Computed values

| Formula | Symmetry | Theory | Result | measured |
|---|---|---|---|---|
| Rb2Ge2S5 | C2/c | r²SCAN+rVV10 | dE_g/dP 29.8 meV/GPa; calculated slope of Eg versus the natural logarithm of volume -0.49 eV; calculated hydrostatic deformation potential of the lowest direct gap (dE/d ln V) -0.49 eV; hydrostatic bulk modulus 16.4 GPa | - |
| silver rhodium fluoride (Ag2RhF8) | C2/m | r2SCAN | dE_g/dP 50.4 meV/GPa; calculated slope of Eg versus the natural logarithm of volume -1.55 eV; calculated hydrostatic deformation potential of the lowest direct gap (dE/d ln V) -1.82 eV; normalized volume derivative of the magnetic moment, (V/M)(dM/dV) -0.07; hydrostatic bulk modulus 30.8 GPa | - |
| Cr1 O8 Rb3 | I-42m | r2SCAN | dE_g/dP 10.2 meV/GPa; calculated slope of Eg versus the natural logarithm of volume -0.36 eV; calculated hydrostatic deformation potential of the lowest direct gap (dE/d ln V) -1.07 eV; normalized volume derivative of the magnetic moment, (V/M)(dM/dV) 0.28; hydrostatic bulk modulus 35.5 GPa | - |
| yttrium vanadium tungsten oxide (YVW2O8) | P2/c | r²SCAN+U | dE_g/dP -4.9 meV/GPa; calculated slope of Eg versus the natural logarithm of volume 0.85 eV; calculated hydrostatic deformation potential of the lowest direct gap (dE/d ln V) -0.75 eV; normalized volume derivative of the magnetic moment, (V/M)(dM/dV) 0.22; hydrostatic bulk modulus 174 GPa | - |
| strontium platinum oxide (Sr2PtO4) | I4_1/acd | r2SCAN | dE_g/dP 22.8 meV/GPa; calculated slope of Eg versus the natural logarithm of volume -3.10 eV; calculated hydrostatic deformation potential of the lowest direct gap (dE/d ln V) -3.11 eV; hydrostatic bulk modulus 136 GPa | - |
| barium silver sulfide (BaAg2S2) | P-3m1 | r2SCAN | dE_g/dP 27.5 meV/GPa; calculated slope of Eg versus the natural logarithm of volume -1.53 eV; calculated hydrostatic deformation potential of the lowest direct gap (dE/d ln V) -1.53 eV; hydrostatic bulk modulus 55.6 GPa | - |
| SrHfV2O8 | C2/m | r2SCAN | dE_g/dP 18.4 meV/GPa; calculated slope of Eg versus the natural logarithm of volume -0.89 eV; calculated hydrostatic deformation potential of the lowest direct gap (dE/d ln V) -1.32 eV; hydrostatic bulk modulus 48.5 GPa | - |
| YAl6Si18O2N30 | P1 | r2SCAN | dE_g/dP 2.0 meV/GPa; calculated slope of Eg versus the natural logarithm of volume -0.42 eV; calculated hydrostatic deformation potential of the lowest direct gap (dE/d ln V) -0.42 eV; hydrostatic bulk modulus 214 GPa | - |
| MgRuTeO6 | P42nm | r2SCAN | dE_g/dP 0.0 meV/GPa; calculated slope of Eg versus the natural logarithm of volume 0.00 eV; calculated hydrostatic deformation potential of the lowest direct gap (dE/d ln V) -0.14 eV; normalized volume derivative of the magnetic moment, (V/M)(dM/dV) 0.22; hydrostatic bulk modulus 195 GPa | - |
| baghdadite (Ca3ZrSi2O9) | - | r2SCAN | dE_g/dP 23.5 meV/GPa; calculated slope of Eg versus the natural logarithm of volume -2.66 eV; calculated hydrostatic deformation potential of the lowest direct gap (dE/d ln V) -1.94 eV; hydrostatic bulk modulus 113 GPa | - |
| rubidium gold sulfide (Rb4Au6S5) | P-62c | r²SCAN+rVV10 | dE_g/dP -48.3 meV/GPa; calculated slope of Eg versus the natural logarithm of volume 1.10 eV; calculated hydrostatic deformation potential of the lowest direct gap (dE/d ln V) 1.10 eV; hydrostatic bulk modulus 22.7 GPa | - |
| BiIrTe | P213 | r2SCAN | dE_g/dP 22.2 meV/GPa; calculated slope of Eg versus the natural logarithm of volume -2.66 eV; calculated hydrostatic deformation potential of the lowest direct gap (dE/d ln V) -0.82 eV; hydrostatic bulk modulus 120 GPa | - |
| sodium hafnium phosphide (Na8HfP4) | Fd-3m | r2SCAN | dE_g/dP 126 meV/GPa; calculated slope of Eg versus the natural logarithm of volume -3.71 eV; calculated hydrostatic deformation potential of the lowest direct gap (dE/d ln V) -3.71 eV; hydrostatic bulk modulus 29.4 GPa | - |
| Ba1 Ca1 Ge1 Se4 | P2_1/m | r²SCAN+rVV10 | dE_g/dP -30.8 meV/GPa; calculated slope of Eg versus the natural logarithm of volume 1.07 eV; calculated hydrostatic deformation potential of the lowest direct gap (dE/d ln V) 0.13 eV; hydrostatic bulk modulus 34.9 GPa | - |
| Ca4BiO(PO4)3 | P21/m | r2SCAN | dE_g/dP 6.9 meV/GPa; calculated slope of Eg versus the natural logarithm of volume -0.61 eV; calculated hydrostatic deformation potential of the lowest direct gap (dE/d ln V) -1.75 eV; hydrostatic bulk modulus 89.1 GPa | - |
| F1 Li1 O3 S1 | C2/m | r²SCAN+rVV10 | dE_g/dP 125 meV/GPa; calculated slope of Eg versus the natural logarithm of volume -2.24 eV; calculated hydrostatic deformation potential of the lowest direct gap (dE/d ln V) -2.24 eV; hydrostatic bulk modulus 17.9 GPa | - |
| calcium nickel cobalt fluoride (CaNiCoF6) | P4_2nm | r²SCAN+U | dE_g/dP -13.2 meV/GPa; calculated slope of Eg versus the natural logarithm of volume 1.32 eV; calculated hydrostatic deformation potential of the lowest direct gap (dE/d ln V) 1.23 eV; normalized volume derivative of the magnetic moment, (V/M)(dM/dV) 0.04; hydrostatic bulk modulus 99.9 GPa | - |
| Cl8 N1 W2 | P-1 | r²SCAN+U+rVV10 | dE_g/dP -14.7 meV/GPa; calculated slope of Eg versus the natural logarithm of volume 0.18 eV; calculated hydrostatic deformation potential of the lowest direct gap (dE/d ln V) 0.07 eV; normalized volume derivative of the magnetic moment, (V/M)(dM/dV) 0.03; hydrostatic bulk modulus 12.3 GPa | - |
| O2 Si1 | I-42d | r2SCAN | dE_g/dP 169 meV/GPa; calculated slope of Eg versus the natural logarithm of volume -3.90 eV; calculated hydrostatic deformation potential of the lowest direct gap (dE/d ln V) -3.90 eV; hydrostatic bulk modulus 23.1 GPa | O2 Si1 (amorphous): bulk modulus 36 GPa (293 K, vitreous silica aged at 1000 C) |
| C6 Fe1 K1 Li3 O12 | C2/c | r²SCAN+U | dE_g/dP -78.8 meV/GPa; calculated slope of Eg versus the natural logarithm of volume 2.99 eV; calculated hydrostatic deformation potential of the lowest direct gap (dE/d ln V) 2.98 eV; normalized volume derivative of the magnetic moment, (V/M)(dM/dV) 0.00; hydrostatic bulk modulus 38.0 GPa | - |
| manganese palladium fluoride (MnPd2F8) | C2/c | r²SCAN+U | dE_g/dP 32.3 meV/GPa; calculated slope of Eg versus the natural logarithm of volume -0.59 eV; calculated hydrostatic deformation potential of the lowest direct gap (dE/d ln V) -0.49 eV; normalized volume derivative of the magnetic moment, (V/M)(dM/dV) 0.04; hydrostatic bulk modulus 18.1 GPa | - |
| As1 Ba1 O5 Pd1 | C2/c | r2SCAN | dE_g/dP -36.0 meV/GPa; calculated slope of Eg versus the natural logarithm of volume 2.05 eV; calculated hydrostatic deformation potential of the lowest direct gap (dE/d ln V) 0.44 eV; normalized volume derivative of the magnetic moment, (V/M)(dM/dV) 0.24; hydrostatic bulk modulus 56.9 GPa | - |
| Ba2GeO4 | Pna21 | r2SCAN | dE_g/dP 111 meV/GPa; calculated slope of Eg versus the natural logarithm of volume -7.15 eV; calculated hydrostatic deformation potential of the lowest direct gap (dE/d ln V) -7.15 eV; hydrostatic bulk modulus 64.5 GPa | - |
| Cu1 F1 Li1 O4 S1 | C2/c | r2SCAN | dE_g/dP -33.8 meV/GPa; calculated slope of Eg versus the natural logarithm of volume 1.80 eV; calculated hydrostatic deformation potential of the lowest direct gap (dE/d ln V) 1.87 eV; normalized volume derivative of the magnetic moment, (V/M)(dM/dV) 0.01; hydrostatic bulk modulus 53.3 GPa | - |